Relaxed structures from a DFT study of RuCp2 adsorbed on 4H-SiC(0001), with one OH on each top Si atom

They can include metastable forms and reference structures, such as a clean host or a free molecule. Learned potentials proposed many of the starting structures, and made any amorphous part.

A slab (C58H34O12RuSi48), relaxed in r2SCAN+rVV10 with the first 36 atoms held:
153
Lattice="10.6518 0 0 -5.3259 9.2248 0 0 0 32" pbc="T T F"
H 0 0 5
H 5.326 0 5
H 2.663 1.538 5
H 7.989 1.538 5
H 0 3.075 5
H 5.326 3.075 5
H -2.663 4.613 5
H 2.663 4.613 5
H 0 6.15 5
H 5.326 6.15 5
H -2.663 7.688 5
H 2.663 7.688 5
C 0 0 6.098
C 5.326 0 6.098
C 2.663 1.537 6.098
C 7.989 1.537 6.098
C 0 3.075 6.098
C 5.326 3.075 6.098
C -2.663 4.612 6.098
C 2.663 4.612 6.098
C 0 6.15 6.098
C 5.326 6.15 6.098
C -2.663 7.687 6.098
C 2.663 7.687 6.098
Si 3.551 0 6.729
Si 8.877 0 6.729
Si 0.888 1.537 6.729
Si 6.213 1.537 6.729
Si -1.775 3.075 6.729
Si 3.551 3.075 6.729
Si 0.888 4.612 6.729
Si 6.213 4.612 6.729
Si -1.775 6.15 6.729
Si 3.551 6.15 6.729
Si -4.438 7.687 6.729
Si 0.888 7.687 6.729
C 3.551 0.001 8.617
C 8.877 0.001 8.617
C 0.888 1.535 8.617
C 6.214 1.536 8.617
C -1.775 3.076 8.617
C 3.551 3.076 8.617
C 0.888 4.611 8.617
C 6.214 4.611 8.617
C -1.775 6.151 8.617
C 3.551 6.151 8.617
C -4.438 7.686 8.617
C 0.888 7.686 8.616
Si 2.663 1.539 9.246
Si 7.99 1.539 9.246
Si 0.001 3.072 9.245
Si 5.326 3.073 9.246
Si -2.663 4.614 9.245
Si 2.663 4.614 9.246
Si 0.001 6.149 9.245
Si 5.326 6.148 9.246
Si -2.663 7.689 9.246
Si 2.663 7.689 9.246
Si -5.325 9.223 9.246
Si 0 9.223 9.246
C 2.664 1.541 11.129
C 7.99 1.541 11.129
C 0.001 3.069 11.127
C 5.326 3.07 11.129
C -2.662 4.617 11.128
C 2.664 4.616 11.129
C 0.002 6.146 11.127
C 5.326 6.145 11.129
C -2.662 7.691 11.13
C 2.664 7.692 11.13
C 0.001 9.22 11.13
C 5.327 9.22 11.13
Si 1.776 0.006 11.765
Si 7.102 0.006 11.765
Si 4.439 1.53 11.764
Si 9.765 1.531 11.765
Si 1.776 3.08 11.764
Si 7.101 3.08 11.762
Si -0.885 4.606 11.759
Si 4.439 4.606 11.764
Si -3.551 6.156 11.764
Si 1.776 6.156 11.764
Si -0.887 7.68 11.764
Si 4.439 7.681 11.765
C -0.878 4.595 13.645
C 1.782 0.016 13.657
C 7.107 0.017 13.657
C 4.445 1.52 13.657
C 9.77 1.521 13.659
C 1.782 3.091 13.655
C 7.106 3.091 13.652
C 4.444 4.595 13.656
C -3.546 6.166 13.655
C 1.782 6.167 13.656
C -0.881 7.669 13.656
C 4.445 7.67 13.656
Si 2.676 1.556 14.264
Si 8.001 1.558 14.267
Si 0.013 3.058 14.263
Si 5.339 3.055 14.263
Si -2.648 4.631 14.251
Si 2.675 4.631 14.264
Si 0.012 6.127 14.266
Si 5.339 6.129 14.268
Si -2.65 7.704 14.266
Si 2.676 7.707 14.264
Si -5.313 9.205 14.266
Si 0.013 9.204 14.265
O 2.775 1.636 15.915
O 8.093 1.634 15.916
O 0.127 2.991 15.912
O 5.439 2.977 15.914
O -2.492 4.682 15.886
O 2.771 4.711 15.914
O 0.118 6.05 15.915
O 5.429 6.056 15.916
O -2.545 7.781 15.915
O 2.773 7.787 15.915
O -5.211 9.123 15.916
O 0.106 9.124 15.916
H 1.974 2.006 16.317
H 7.309 2.038 16.32
H 4.642 2.596 16.315
H -0.698 2.717 16.343
H 1.969 5.088 16.311
H -0.67 5.666 16.335
H 4.63 5.678 16.316
H -3.351 8.133 16.324
H 1.974 8.165 16.316
H -0.694 8.741 16.311
H 4.639 8.755 16.319
H 7.394 4.989 16.392
C 8.442 3.471 18.84
H 6.216 3.743 18.846
H -0.094 4.206 18.786
C 7.202 4.183 18.84
C -1.15 4.429 18.808
C -3.155 5.583 18.809
C -1.733 5.735 18.79
H 6.772 6.384 18.788
H -1.195 6.67 18.753
H 8.556 2.397 18.852
Ru -2.319 4.716 20.622
H -0.035 4.376 22.414
C -1.1 4.553 22.419
C -3.151 5.619 22.421
C -1.738 5.832 22.401
H 6.744 6.389 22.418
H -1.241 6.789 22.379
H 8.694 2.484 22.474
C 8.534 3.551 22.451
H 6.301 3.729 22.477
C 7.266 4.21 22.452

A slab (C58H34O12RuSi48), relaxed in r2SCAN+rVV10 with the first 36 atoms held:
153
Lattice="10.6518 0 0 -5.3259 9.2248 0 0 0 32" pbc="T T F"
H 0 0 5
H 5.326 0 5
H 2.663 1.538 5
H 7.989 1.538 5
H 0 3.075 5
H 5.326 3.075 5
H -2.663 4.613 5
H 2.663 4.613 5
H 0 6.15 5
H 5.326 6.15 5
H -2.663 7.688 5
H 2.663 7.688 5
C 0 0 6.098
C 5.326 0 6.098
C 2.663 1.537 6.098
C 7.989 1.537 6.098
C 0 3.075 6.098
C 5.326 3.075 6.098
C -2.663 4.612 6.098
C 2.663 4.612 6.098
C 0 6.15 6.098
C 5.326 6.15 6.098
C -2.663 7.687 6.098
C 2.663 7.687 6.098
Si 3.551 0 6.729
Si 8.877 0 6.729
Si 0.888 1.537 6.729
Si 6.213 1.537 6.729
Si -1.775 3.075 6.729
Si 3.551 3.075 6.729
Si 0.888 4.612 6.729
Si 6.213 4.612 6.729
Si -1.775 6.15 6.729
Si 3.551 6.15 6.729
Si -4.438 7.687 6.729
Si 0.888 7.687 6.729
C 3.551 0.001 8.617
C 8.877 0.001 8.617
C 0.888 1.536 8.616
C 6.214 1.536 8.617
C -1.775 3.076 8.617
C 3.55 3.076 8.617
C 0.888 4.611 8.617
C 6.213 4.611 8.617
C -1.775 6.151 8.617
C 3.551 6.151 8.617
C -4.438 7.686 8.617
C 0.888 7.686 8.616
Si 2.663 1.539 9.246
Si 7.989 1.539 9.246
Si 0 3.072 9.245
Si 5.326 3.073 9.246
Si -2.663 4.614 9.245
Si 2.663 4.614 9.246
Si 0 6.149 9.245
Si 5.326 6.148 9.246
Si -2.663 7.689 9.246
Si 2.663 7.689 9.246
Si -5.326 9.223 9.246
Si 0 9.223 9.246
C 2.663 1.542 11.129
C 7.989 1.542 11.129
C 0.001 3.069 11.127
C 5.325 3.07 11.129
C -2.663 4.617 11.128
C 2.663 4.617 11.129
C 0.001 6.146 11.127
C 5.326 6.145 11.129
C -2.663 7.692 11.129
C 2.663 7.692 11.129
C 0 9.22 11.13
C 5.326 9.22 11.13
Si 1.775 0.006 11.764
Si 7.101 0.006 11.764
Si 4.438 1.531 11.764
Si 9.764 1.531 11.765
Si 1.775 3.081 11.763
Si 7.101 3.08 11.762
Si -0.885 4.606 11.759
Si 4.438 4.606 11.764
Si -3.551 6.156 11.764
Si 1.775 6.157 11.764
Si -0.887 7.68 11.764
Si 4.438 7.681 11.764
C -0.879 4.596 13.645
C 1.781 0.016 13.656
C 7.106 0.017 13.657
C 4.444 1.52 13.656
C 9.769 1.521 13.658
C 1.781 3.091 13.655
C 7.105 3.091 13.652
C 4.443 4.595 13.656
C -3.547 6.167 13.656
C 1.78 6.167 13.656
C -0.882 7.669 13.656
C 4.443 7.671 13.655
Si 2.675 1.557 14.264
Si 8 1.558 14.267
Si 0.012 3.058 14.263
Si 5.338 3.056 14.262
Si -2.648 4.631 14.253
Si 2.674 4.632 14.264
Si 0.011 6.128 14.266
Si 5.337 6.13 14.267
Si -2.651 7.705 14.265
Si 2.675 7.707 14.264
Si -5.314 9.205 14.265
Si 0.012 9.204 14.264
O 2.774 1.637 15.914
O 8.093 1.634 15.917
O 0.124 2.99 15.912
O 5.437 2.978 15.913
O -2.488 4.681 15.887
O 2.772 4.711 15.914
O 0.113 6.051 15.915
O 5.423 6.06 15.914
O -2.546 7.784 15.914
O 2.773 7.787 15.914
O -5.213 9.123 15.915
O 0.106 9.125 15.915
H 1.973 2.006 16.317
H 7.307 2.036 16.32
H 4.64 2.596 16.314
H -0.699 2.701 16.338
H 1.97 5.085 16.313
H -0.677 5.665 16.329
H 4.623 5.683 16.314
H -3.353 8.136 16.321
H 1.975 8.166 16.316
H -0.695 8.744 16.311
H 4.636 8.754 16.316
H 7.402 4.984 16.401
C -3.295 5.72 18.744
H 6.674 6.552 18.658
H -1.283 6.707 18.746
H 5.986 3.946 18.774
C 6.991 4.337 18.806
C -1.868 5.8 18.79
H 8.252 2.49 18.943
C 8.192 3.566 18.89
H -0.31 4.194 18.919
C -1.353 4.469 18.879
Ru -2.592 4.878 20.622
C 7.218 5.914 22.343
H 6.529 6.741 22.273
H 5.864 4.13 22.399
C 6.866 4.53 22.41
C -2.008 6.009 22.389
H -1.433 6.922 22.361
C 8.074 3.771 22.497
H -0.435 4.421 22.541
C -1.48 4.685 22.484
H 8.143 2.696 22.566
